LAK on r²SCAN geometries gives an O atom (bonded to 4 Zn; 3.44 Å from the defect) at an O vacancy (charge +2; the missing O was bonded to 1 Ga and 3 Zn; nearest metals Ga at 1.8 Å, Zn at 2.0 Å, Zn at 2.3 Å, Zn at 2.5 Å and Ga at 2.9 Å) in a-In–Ga–Zn–O with cation ratio In:Ga:Zn = 1:1:4 (remark: such values missed their lab check; a learned potential made the glass) a quadrupole coupling C_Q of ¹⁷O of -2.16 MHz.
RPBE gives diffusion of the interstitial O along the (103)[010] symmetric tilt grain boundary in C11b MoSi2 (remark: not checked against measurements) a segregation energy from the same defect in bulk MoSi2 (negative if bound) of -1.09 eV.
r2SCAN gives substitutional Si on the C site near the SiO2/4H-SiC(1-100) interface (1.9 Å into the 4H-SiC from interface 1, at a site bonded to 4 Si, Fermi level at the VBM of 4H-SiC, against Si and graphite) (remark: one site in one model; not checked against measurements) a formation energy (charge +1) of 4.11 eV and a formation energy (charge 0) of 4.11 eV.
r2SCAN gives silicon-site sodium (Na_{Si}) in ruthenium monosilicide [Pm-3m] (rich limits from the elemental reference phases or the onset of spontaneous vacancy formation, neglecting secondary compound phases) (remark: not checked against measurements; may not be converged with the cell's size) a solution energy (Ru-rich, Na from bulk Na) of 0.86 eV and a solution energy (Si-rich, Na from bulk Na) of 1.13 eV.
RPBE gives a single W adatom on the Cu_0.75Ge_0.25 top layer of Cu(111) (remark: not checked against measurements; the adatom is metastable, as it's lower once it enters or rearranges the surface; functionals disagree on its spin; the added element's arrangement is assumed) a hopping diffusion barrier in the easiest direction of 0.096 eV.
r²SCAN+rVV10 predicts that Zn-Ti co-doped h-BN-like AlN (8.33% Zn, 8.33% Ti of cation sites), constrained to be planar (on a wurtzite-phase (0001) template at 0% epitaxial strain, single quasirandom Al40Zn4Ti4N48 supercell) has a volume per cation site of 19.01 Å³, a c/a ratio of 1.422 and a mean in-plane stress (positive if tensile) of -30.4 GPa.
DD-PBE0 on HSE06 geometries predicts that oxygen-site tellurium (Te_{O}) in alpha-quartz silicon(IV) oxide (charge +1, spin 1/2, about C1 symmetry, nucleus: O with 2 Si at 1.60 to 1.62 Å, 3.07 Å from the atom with the most spin) has an isotropic ¹⁷O hyperfine coupling a of -6.25 MHz, an axial ¹⁷O hyperfine coupling b (A∥ = a + 2b) of -2.95 MHz, a quadrupole coupling eQVzz/h of ¹⁷O of -5.09 MHz and a net spin on the atom (in its Voronoi cell) of 0.021 electrons.
TASK on r²SCAN geometries gives In2O3 (Ia-3) doped on In sites at an atomic ratio Bi/(Bi + In) = 6.25% (1.9×10²¹ cm⁻³) (ordered array of neutral impurities, 6 nearest-neighbor O, pure host's r2SCAN lattice, local symmetry -3, spin-orbit coupling neglected) (remark: not checked against measurements; another form is close in energy, and other methods may prefer it) a mean energy of the Bi p level in the conduction band (above the valence band edge) of 5.72 eV, a bottom of the Bi p level in the conduction band (above the valence band edge) of 5.54 eV, a top of the Bi p level in the conduction band (above the valence band edge) of 6.06 eV, a filling of the Bi p level in the conduction band of 0.0 % and a share on Bi of the Bi p level in the conduction band of 41 %.
r²SCAN ΔSCF on r²SCAN+rVV10 geometries predicts that a Cl atom (bonded to 3 La of the surface) of reacted Cl2 (split into 2 × Cl (on La)) on hydroxylated (0001) slab of hexagonal La2O3 (OH coverage: 10.0 nm⁻²) (surface coverage 0.83 nm⁻²) (remark: not checked against measurements; one of several forms of this termination; the surface is metastable, as it has a lower form; other products may be lower) has an initial-state part of the Cl 2p3/2 shift (relative to Cl bonded to Cl in gaseous Cl2) of -3.89 eV.
r²SCAN+rVV10//rev-vdW-DF2 gives *BH2N(C(CH3)(NCH3))(CH3) → *BHN(C(CH3)(NCH3))(CH3) + *H over Ru(0001) (remark: the same calculation in rev-vdW-DF2 missed its lab check; a lower, chelated state may have been missed) an activation barrier from the adsorbed reactant of 0.15 eV.
r²SCAN+rVV10 gives magnesium-site tantalum (Ta_{Mg}) in ordered Mg0.75Cd0.25Te [P-43m] (atomically ordered alloy) (remark: the spin is unsure) a unpaired electrons (charge +3) of 0.0, a unpaired electrons (charge +2) of 1, a unpaired electrons (charge +1) of 2, a unpaired electrons (charge 0) of 3, a unpaired electrons (charge -1) of 2 and a local moment on the Ta atom (charge +2, in its PAW sphere) of 0.71 μB.
r2SCAN gives an O atom (bonded to 2 In and 2 Ga; 3.38 Å from the defect) at interstitial H (charge +1; as a hydroxyl; nearest metals Ga at 2.6 Å, Ga at 2.6 Å, In at 2.7 Å, Zn at 2.8 Å and Ga at 2.8 Å) in a-In–Ga–Zn–O with cation ratio In:Ga:Zn = 2:3:1 (remark: not checked against measurements; a learned potential made the glass; includes a lasting rearrangement of the glass; without the cell's charged background, about 0.2 eV higher per unit of positive charge; with the core hole its sign may differ) an initial-state O 1s binding-energy shift (relative to its element's mean in the defect-free film) of 0.08 eV and an initial-state O 1s binding-energy shift (relative to the same atom without the defect) of 0.22 eV.
r²SCAN+rVV10 predicts that Au3 adsorbed on single-layer 1T-PtSe2 (lowest-energy structure lying parallel to the surface) has a shortest Au-Au distance within the cluster of 2.65 Å, a shortest distance to a surface Se atom of 2.47 Å, a net Bader charge on the cluster of -0.01 e, a net Hirshfeld spin moment on the cluster of 0.0 μB and an adhesion energy against the free cluster frozen in this shape (positive if bound) of 2.32 eV.
r2SCAN predicts that a Zn atom (bonded to 4 O; to 3 O without the defect; 3.43 Å from the defect) at an O vacancy (charge +2; the missing O was bonded to 1 Ga and 2 Zn; nearest metals Zn at 2.0 Å, Ga at 2.4 Å, Zn at 2.7 Å, Zn at 2.8 Å and Ga at 3.3 Å) in amorphous In-Ga-Zn oxide (In:Ga:Zn = 2:1:3) (remark: such values missed their lab check; a learned potential made the glass; includes a lasting rearrangement of the glass) has a quadrupole coupling C_Q of ⁶⁷Zn of 38.2 MHz and a field-gradient asymmetry η of 0.14.
TASK on r²SCAN+rVV10 geometries predicts that ferroelectric t-PbTiO3(001) (P4mm) between (001)-oriented rhodium plates with no voltage across them (16 cation planes thick, ending in TiO2 below and PbO above, fcc Rh strained to fit the film, abrupt single-domain model, at the bottom electrode) (remark: the same calculation in r2SCAN+rVV10 missed its lab check; carriers spilled into the film in r2SCAN+rVV10, so barriers and fields reflect a pinned band edge, not the interface; includes any change in the interface's bonding) has a change in the electron barrier on polarization switching (pointing away from the electrode minus toward it) of 1.52 eV.
r²SCAN+rVV10 gives HCl-covered GaAs(110) (0.7 HCl/nm², initially bare) (periodic surface cell, 1.35 nm² in area) (remark: from a provisional projection) a mean ICOHP of the intact back bonds to As before the modification (surface Ga bonded to 1 Cl of the added atoms) of -5.45 eV and a mean ICOHP of the intact back bonds to As after the modification (surface Ga bonded to 1 Cl of the added atoms) of -4.81 eV.
ωB97M-V/SMD//B3LYP-D4 with no outer waters predicts that the aqueous conversion of [Pb(HPO4)(H2O)4] (roughly square pyramidal, singlet, ligand bound by 1 phosphoryl O, protonated at phosphoryl O) to [Pb(HPO4)(H2O)3] (pyramidal, with the ion at the apex, singlet, ligand bound by 1 phosphoryl O, protonated at phosphoryl O) (balanced by liquid water; ligand, in any protonation state: phosphate) (remark: not checked against measurements) has a standard Gibbs energy change at 25 °C of -11.7 kJ/mol.
HISS predicts that an O vacancy near the interface of the (001) face of monoclinic HfO2 on amorphous SiO2 (0.7 Å from interface 1 in m-HfO2) (remark: one site in one model; shallow levels aren't counted; the defect moves or rebonds away from this site; its rebonding leaves an atom further out short of a bond) has a stable charge with the Fermi level at the CBM of monoclinic HfO2 of -2 e.
RPBE//rev-vdW-DF2 gives the dissociation of adsorbed HCOOH to adsorbed COOH and H on Rh(111) with 1.9 preadsorbed acetylacetonate ligands per nm² (1.57 nm² cell, acac: acetylacetonate) an activation barrier from the adsorbed reactant of 0.70 eV and a reverse activation barrier from the separately adsorbed products of 1.32 eV.
HSE06 predicts that the scandium-titanium pair (Sc_{Mg}–Ti_{Mg}) in magnesium monoxide [Fm-3m] (most stable geometry for each charge state) (remark: the pair may not be bound; the supercell may bias an open shell's anisotropy; not checked against measurements) has a change in formation energy at a hydrostatic volume change of -1.5% (charge +2, Fermi level at the valence band top) of 125 meV, a change in formation energy at a hydrostatic volume change of +1.5% (charge +2, Fermi level at the valence band top) of -118 meV, a change in formation energy at -2% biaxial strain in the (001) plane in the most favourable orientation (charge +2, Fermi level at the valence band top) of 328 meV, a change in formation energy at +2% biaxial strain in the (001) plane in the most favourable orientation (charge +2, Fermi level at the valence band top) of -184 meV, a change in formation energy at -1% strain under uniaxial stress along [110] in the most favourable orientation (charge +2, Fermi level at the valence band top) of 114 meV and a change in formation energy at +1% strain under uniaxial stress along [110] in the most favourable orientation (charge +2, Fermi level at the valence band top) of 27 meV.
LAK ΔSCF on r²SCAN geometries predicts that an O atom (neighbours Ga at 1.83 Å (which has 3 O), Ga at 1.85 Å (5 O), Ga at 1.89 Å (5 O); 2.56 Å from the defect) at an O vacancy holding two H (charge 0; as two H on metals; the missing O was bonded to 2 Ga and 1 Zn; nearest metals Zn at 1.7 Å, Ga at 1.9 Å, Ga at 2.1 Å, Ga at 3.1 Å and Zn at 3.3 Å) in a-In–Ga–Zn–O with cation ratio In:Ga:Zn = 1:2:1 (remark: not checked against measurements; a learned potential made the glass) has a core-level O 1s binding-energy shift (relative to its element's mean in the defect-free film) of 0.27 eV.
HSE06 on r²SCAN geometries gives an In atom (bonded to 6 O; 3.30 Å from the defect) at an O vacancy (charge +2; the missing O was bonded to 3 Ga; nearest metals Ga at 2.2 Å, Ga at 2.5 Å, Ga at 2.6 Å, Ga at 2.8 Å and Ga at 3.1 Å) in amorphous indium-gallium oxide (2:1 In:Ga) (remark: such values missed their lab check, which had only other elements; a learned potential made the glass; the structure isn't a minimum in HSE06; the sign means little, as η is near 1) a quadrupole coupling C_Q of ¹¹⁵In of -164 MHz.
r2SCAN gives an O atom (bonded to 3 Ga; 2.46 Å from the defect) at interstitial H (charge +1; as a hydroxyl; nearest metals Ga at 2.4 Å, Ga at 2.5 Å, Ga at 2.6 Å, Ga at 3.0 Å and Ga at 3.4 Å) in amorphous indium-gallium oxide (1:5 In:Ga) (remark: such values missed their lab check; a learned potential made the glass) a quadrupole coupling C_Q of ¹⁷O of 7.07 MHz and a field-gradient asymmetry η of 0.46.
HISS gives a tellurium self-interstitial (Te_{i}) in zinc-blende cadmium(II) telluride [F-43m] (spin state with total moment 1 μB for defect charge +1 and 0 μB for defect charge 0) (remark: this method missed its lab check) a transition level above valence band (+1/0) of 0.41 eV and a transition level below conduction band (+1/0) of 1.44 eV.